Calculated properties

isolated system of one neutral chlorine atom and one neutral strontium atom, lowest-energy state found, zero impact parameter, as a function of c.m. collision energy by scalar-relativistic r²SCAN (remark: not checked against measurements) → internuclear separation at closest approach for E = 1000 eV 0.536 angstrom, internuclear separation at closest approach for E = 3000 eV 0.3619 angstrom
isolated system of one neutral neon atom and one neutral titanium atom, lowest-energy state found, zero impact parameter, as a function of c.m. collision energy by scalar-relativistic LDA (remark: not checked against measurements) → internuclear separation at closest approach for E = 1000 eV 0.3963 angstrom, internuclear separation at closest approach for E = 3000 eV 0.2437 angstrom
isolated system of one neutral lithium atom and one neutral zirconium atom, lowest-energy state found, zero impact parameter, as a function of c.m. collision energy by scalar-relativistic LDA (remark: not checked against measurements) → internuclear separation at closest approach for E = 1 eV 1.735 angstrom, internuclear separation at closest approach for E = 3 eV 1.489 angstrom, internuclear separation at closest approach for E = 10 eV 1.228 angstrom, internuclear separation at closest approach for E = 30 eV 0.987 angstrom, internuclear separation at closest approach for E = 100 eV 0.714 angstrom, internuclear separation at closest approach for E = 300 eV 0.4991 angstrom
an isolated pair of neutral B and P atoms, lowest electronic state found, head-on collision, by centre-of-mass energy by scalar-relativistic r²SCAN (remark: not checked against measurements) → internuclear separation at closest approach for E = 1 eV 1.310 angstrom, internuclear separation at closest approach for E = 3 eV 1.252 angstrom, internuclear separation at closest approach for E = 10 eV 1.124 angstrom, internuclear separation at closest approach for E = 30 eV 0.931 angstrom, internuclear separation at closest approach for E = 100 eV 0.657 angstrom, internuclear separation at closest approach for E = 300 eV 0.4523 angstrom
isolated system of one neutral aluminum atom and one neutral barium atom, lowest-energy state found, zero impact parameter, as a function of c.m. collision energy by scalar-relativistic PBE0 (remark: not checked against measurements) → internuclear separation at closest approach for E = 1000 eV 0.553 angstrom, internuclear separation at closest approach for E = 3000 eV 0.3713 angstrom
an isolated pair of neutral Pt and Pb atoms, lowest electronic state found, head-on collision, by centre-of-mass energy by scalar-relativistic ωB97M-V (remark: not checked against measurements; lacks spin-orbit coupling, which matters here) → internuclear separation at closest approach for E = 1 eV 1.963 angstrom, internuclear separation at closest approach for E = 3 eV 1.900 angstrom, internuclear separation at closest approach for E = 10 eV 1.764 angstrom, internuclear separation at closest approach for E = 30 eV 1.573 angstrom, internuclear separation at closest approach for E = 100 eV 1.310 angstrom
isolated system of one neutral copper atom and one neutral bromine atom, lowest-energy state found, zero impact parameter, as a function of c.m. collision energy by scalar-relativistic r²SCAN (remark: not checked against measurements) → internuclear separation at closest approach for E = 1 eV 1.635 angstrom, internuclear separation at closest approach for E = 3 eV 1.570 angstrom, internuclear separation at closest approach for E = 10 eV 1.430 angstrom, internuclear separation at closest approach for E = 30 eV 1.239 angstrom, internuclear separation at closest approach for E = 100 eV 1.000 angstrom, internuclear separation at closest approach for E = 300 eV 0.797 angstrom
isolated system of one neutral yttrium atom and one neutral cadmium atom, lowest-energy state found, zero impact parameter, as a function of c.m. collision energy by scalar-relativistic MP2 (remark: not checked against measurements; less sure, as one determinant describes the pair poorly) → internuclear separation at closest approach for E = 1 eV 2.484 angstrom
isolated system of one neutral scandium atom and one neutral ruthenium atom, lowest-energy state found, zero impact parameter, as a function of c.m. collision energy by scalar-relativistic MP2 (remark: not checked against measurements; far from CCSD(T), as second order isn't enough) → internuclear separation at closest approach for E = 10 eV 1.346 angstrom, internuclear separation at closest approach for E = 30 eV 1.208 angstrom
an isolated pair of neutral Zr and I atoms, lowest electronic state found, head-on collision, by centre-of-mass energy by scalar-relativistic PBE0 (remark: not checked against measurements) → internuclear separation at closest approach for E = 1 eV 2.052 angstrom, internuclear separation at closest approach for E = 3 eV 1.972 angstrom, internuclear separation at closest approach for E = 10 eV 1.801 angstrom, internuclear separation at closest approach for E = 30 eV 1.568 angstrom, internuclear separation at closest approach for E = 100 eV 1.254 angstrom, internuclear separation at closest approach for E = 300 eV 0.966 angstrom
isolated system of one neutral iron atom and one neutral platinum atom, lowest-energy state found, zero impact parameter, as a function of c.m. collision energy by scalar-relativistic r²SCAN (remark: not checked against measurements; lacks spin-orbit coupling, which matters here) → internuclear separation at closest approach for E = 1 eV 1.691 angstrom, internuclear separation at closest approach for E = 3 eV 1.631 angstrom, internuclear separation at closest approach for E = 10 eV 1.497 angstrom, internuclear separation at closest approach for E = 30 eV 1.312 angstrom, internuclear separation at closest approach for E = 100 eV 1.073 angstrom
isolated system of one neutral sulfur atom and one neutral mercury atom, lowest-energy state found, zero impact parameter, as a function of c.m. collision energy by scalar-relativistic LDA (remark: not checked against measurements) → internuclear separation at closest approach for E = 1 eV 1.813 angstrom, internuclear separation at closest approach for E = 3 eV 1.716 angstrom, internuclear separation at closest approach for E = 10 eV 1.545 angstrom, internuclear separation at closest approach for E = 30 eV 1.331 angstrom, internuclear separation at closest approach for E = 100 eV 1.068 angstrom, internuclear separation at closest approach for E = 300 eV 0.839 angstrom
an isolated pair of neutral Zr and Tc atoms, lowest electronic state found, head-on collision, by centre-of-mass energy by scalar-relativistic MP2 (remark: not checked against measurements; less sure, as one determinant describes the pair poorly) → internuclear separation at closest approach for E = 3000 eV 0.4731 angstrom
isolated system of one neutral cadmium atom and one neutral tellurium atom, lowest-energy state found, zero impact parameter, as a function of c.m. collision energy by scalar-relativistic MP2 (remark: not checked against measurements) → internuclear separation at closest approach for E = 1 eV 2.084 angstrom, internuclear separation at closest approach for E = 3 eV 1.955 angstrom, internuclear separation at closest approach for E = 10 eV 1.741 angstrom, internuclear separation at closest approach for E = 30 eV 1.504 angstrom, internuclear separation at closest approach for E = 100 eV 1.231 angstrom
isolated system of one neutral fluorine atom and one neutral rhodium atom, lowest-energy state found, zero impact parameter, as a function of c.m. collision energy by scalar-relativistic CCSD(T) (remark: not checked against measurements) → internuclear separation at closest approach for E = 1 eV 1.441 angstrom, internuclear separation at closest approach for E = 3 eV 1.385 angstrom, internuclear separation at closest approach for E = 10 eV 1.262 angstrom, internuclear separation at closest approach for E = 30 eV 1.093 angstrom, internuclear separation at closest approach for E = 100 eV 0.864 angstrom, internuclear separation at closest approach for E = 300 eV 0.661 angstrom
an isolated pair of neutral N and Mo atoms, lowest electronic state found, head-on collision, by centre-of-mass energy by scalar-relativistic PBE0 (remark: not checked against measurements) → internuclear separation at closest approach for E = 1000 eV 0.4193 angstrom, internuclear separation at closest approach for E = 3000 eV 0.272 angstrom
isolated system of one neutral boron atom and one neutral scandium atom, lowest-energy state found, zero impact parameter, as a function of c.m. collision energy by scalar-relativistic PBE0 (remark: not checked against measurements) → internuclear separation at closest approach for E = 1000 eV 0.3044 angstrom, internuclear separation at closest approach for E = 3000 eV 0.1793 angstrom
isolated system of one neutral argon atom and one neutral titanium atom, lowest-energy state found, zero impact parameter, as a function of c.m. collision energy by scalar-relativistic r²SCAN (remark: not checked against measurements) → internuclear separation at closest approach for E = 1000 eV 0.4737 angstrom, internuclear separation at closest approach for E = 3000 eV 0.3104 angstrom
an isolated pair of neutral P and Ar atoms, lowest electronic state found, head-on collision, by centre-of-mass energy by scalar-relativistic MP2 (remark: not checked against measurements) → internuclear separation at closest approach for E = 1000 eV 0.4337 angstrom, internuclear separation at closest approach for E = 3000 eV 0.2696 angstrom
isolated system of one neutral boron atom and one neutral lead atom, lowest-energy state found, zero impact parameter, as a function of c.m. collision energy by scalar-relativistic r²SCAN (remark: not checked against measurements) → internuclear separation at closest approach for E = 300 eV 0.653 angstrom, internuclear separation at closest approach for E = 1000 eV 0.4385 angstrom, internuclear separation at closest approach for E = 3000 eV 0.2859 angstrom
isolated system of one neutral chlorine atom and one neutral selenium atom, lowest-energy state found, zero impact parameter, as a function of c.m. collision energy by scalar-relativistic MP2 (remark: not checked against measurements) → internuclear separation at closest approach for E = 1 eV 1.678 angstrom, internuclear separation at closest approach for E = 3 eV 1.610 angstrom, internuclear separation at closest approach for E = 10 eV 1.464 angstrom, internuclear separation at closest approach for E = 30 eV 1.271 angstrom, internuclear separation at closest approach for E = 100 eV 1.010 angstrom, internuclear separation at closest approach for E = 300 eV 0.748 angstrom
isolated system of one neutral silicon atom and one neutral technetium atom, lowest-energy state found, zero impact parameter, as a function of c.m. collision energy by scalar-relativistic LDA (remark: not checked against measurements) → internuclear separation at closest approach for E = 1 eV 1.597 angstrom, internuclear separation at closest approach for E = 3 eV 1.546 angstrom, internuclear separation at closest approach for E = 10 eV 1.422 angstrom, internuclear separation at closest approach for E = 30 eV 1.236 angstrom, internuclear separation at closest approach for E = 100 eV 0.993 angstrom, internuclear separation at closest approach for E = 300 eV 0.758 angstrom
an isolated pair of neutral Na and I atoms, lowest electronic state found, head-on collision, by centre-of-mass energy by scalar-relativistic LDA (remark: not checked against measurements) → internuclear separation at closest approach for E = 1000 eV 0.519 angstrom, internuclear separation at closest approach for E = 3000 eV 0.3473 angstrom
isolated system of one neutral zirconium atom and one neutral ruthenium atom, lowest-energy state found, zero impact parameter, as a function of c.m. collision energy by scalar-relativistic ωB97M-V (remark: not checked against measurements) → internuclear separation at closest approach for E = 1000 eV 0.670 angstrom, internuclear separation at closest approach for E = 3000 eV 0.4752 angstrom